Simulation summary

When the (010) facet of Ca2RhPtZn [Imm2, orthorhombic] (outermost layer Ca, subsurface RhPtZn) is calculated with r2SCAN, the specific surface energy is 0.91 J/m^2. When the point defect v_{S} in chalcopyrite AgGaS2 [I-42d, tetragonal] is calculated with HSE06, the PL band width W(300 K) for hole capture by the -1 state is 0.33 eV. We ran r2SCAN+rVV10 with HSE06 band edges on the point defect S_{P} in NaP15 [P-1, triclinic] (most favourable growth environment for this defect, position 2i, (x, y, z) = (0.11, 0.91, 0.35)) and found that its formation energy in the +1 charge state with the Fermi level at the valence band maximum is -0.36 eV, its formation energy in the 0 charge state with the Fermi level at the valence band maximum is 1.16 eV and its formation energy in the -1 charge state with the Fermi level at the valence band maximum is 2.87 eV. When the (001) facet of BiMnGeO5 [C2/c, monoclinic] (outermost layer half a plane of Mn, subsurface O) is calculated with r2SCAN+U, the sphere-integrated magnetic moment of the topmost manganese atoms is 3.25 μ_B. When the (101) surface of FePd3 [I4/mmm] (ending in Pd over Fe) is calculated with r2SCAN, the work function Φ is 4.22 eV. We ran r2SCAN+rVV10 with HSE06 band edges on the point defect Se_{Cd} in Mg2CdSe3 [Cc, monoclinic] and found that its E(2−/−) - E_VBM is 2.21 eV and its E_CBM - E(2−/−) is 0.68 eV. We ran r2SCAN on the (110) facet of Ba5Ag2 [C2/c, monoclinic] (outermost layer Ba, subsurface Ag) and found that its work function Φ is 2.34 eV. We ran r2SCAN on the (100) surface of Nb6MnRh [Pm-3] (ending in Nb2Mn over Nb) and found that its work function Φ is 4.28 eV.